Simulation summary

Q: What does r²SCAN+rVV10 give for hexagonal Ca3BiN (#194)?
A: The phonon contribution to the Helmholtz free energy (T = 50 K) is 39 meV per atom, the phonon contribution to the Helmholtz free energy (T = 100 K) is 35 meV per atom, the phonon contribution to the Helmholtz free energy (T = 200 K) is 16 meV per atom, the phonon contribution to the Helmholtz free energy (T = 298 K) is -12 meV per atom, the phonon contribution to the Helmholtz free energy (T = 600 K) is -139 meV per atom and the phonon contribution to the Helmholtz free energy (T = 1000 K) is -367 meV per atom.

Task: estimate the r2SCAN meta-GGA result for rhombohedral MgIn4SnS8 (#160).
Answer: phonon contribution to the Helmholtz free energy (T = 50 K) 33 meV per atom, phonon contribution to the Helmholtz free energy (T = 100 K) 29 meV per atom, phonon contribution to the Helmholtz free energy (T = 200 K) 9 meV per atom, phonon contribution to the Helmholtz free energy (T = 298 K) -20 meV per atom, phonon contribution to the Helmholtz free energy (T = 600 K) -154 meV per atom and phonon contribution to the Helmholtz free energy (T = 1000 K) -390 meV per atom

Task: estimate the r2SCAN meta-GGA result for NASICON sodium titanium phosphate.
Answer: phonon contribution to the Helmholtz free energy (T = 50 K) 91 meV per atom, phonon contribution to the Helmholtz free energy (T = 100 K) 89 meV per atom, phonon contribution to the Helmholtz free energy (T = 200 K) 82 meV per atom, phonon contribution to the Helmholtz free energy (T = 298 K) 68 meV per atom, phonon contribution to the Helmholtz free energy (T = 600 K) -6 meV per atom and phonon contribution to the Helmholtz free energy (T = 1000 K) -155 meV per atom

Task: estimate the r²SCAN+U result for tetragonal CoCrSbO6 (#102).
Answer: phonon contribution to the Helmholtz free energy (T = 50 K) 79 meV per atom, phonon contribution to the Helmholtz free energy (T = 100 K) 79 meV per atom, phonon contribution to the Helmholtz free energy (T = 200 K) 73 meV per atom, phonon contribution to the Helmholtz free energy (T = 298 K) 62 meV per atom, phonon contribution to the Helmholtz free energy (T = 600 K) -7 meV per atom and phonon contribution to the Helmholtz free energy (T = 1000 K) -152 meV per atom

Task: estimate the r²SCAN+U result for trigonal InCrTeO6 (#163).
Answer: phonon contribution to the Helmholtz free energy (T = 50 K) 76 meV per atom, phonon contribution to the Helmholtz free energy (T = 100 K) 75 meV per atom, phonon contribution to the Helmholtz free energy (T = 200 K) 68 meV per atom, phonon contribution to the Helmholtz free energy (T = 298 K) 54 meV per atom, phonon contribution to the Helmholtz free energy (T = 600 K) -21 meV per atom and phonon contribution to the Helmholtz free energy (T = 1000 K) -174 meV per atom

Task: estimate the r2SCAN meta-GGA result for AgCd2AlS4 (I-42m).
Answer: phonon contribution to the Helmholtz free energy (T = 50 K) 36 meV per atom, phonon contribution to the Helmholtz free energy (T = 100 K) 31 meV per atom, phonon contribution to the Helmholtz free energy (T = 200 K) 11 meV per atom, phonon contribution to the Helmholtz free energy (T = 298 K) -19 meV per atom, phonon contribution to the Helmholtz free energy (T = 600 K) -154 meV per atom and phonon contribution to the Helmholtz free energy (T = 1000 K) -391 meV per atom

Task: estimate the r²SCAN+U+rVV10 result for orthorhombic titanium oxybromide (#59).
Answer: phonon contribution to the Helmholtz free energy (T = 50 K) 49 meV per atom, phonon contribution to the Helmholtz free energy (T = 100 K) 46 meV per atom, phonon contribution to the Helmholtz free energy (T = 200 K) 32 meV per atom, phonon contribution to the Helmholtz free energy (T = 298 K) 9 meV per atom, phonon contribution to the Helmholtz free energy (T = 600 K) -101 meV per atom and phonon contribution to the Helmholtz free energy (T = 1000 K) -305 meV per atom

Task: estimate the r2SCAN meta-GGA result for rhombohedral Zn2GaSbO6 (#146).
Answer: phonon contribution to the Helmholtz free energy (T = 50 K) 67 meV per atom, phonon contribution to the Helmholtz free energy (T = 100 K) 65 meV per atom, phonon contribution to the Helmholtz free energy (T = 200 K) 57 meV per atom, phonon contribution to the Helmholtz free energy (T = 298 K) 41 meV per atom, phonon contribution to the Helmholtz free energy (T = 600 K) -44 meV per atom and phonon contribution to the Helmholtz free energy (T = 1000 K) -211 meV per atom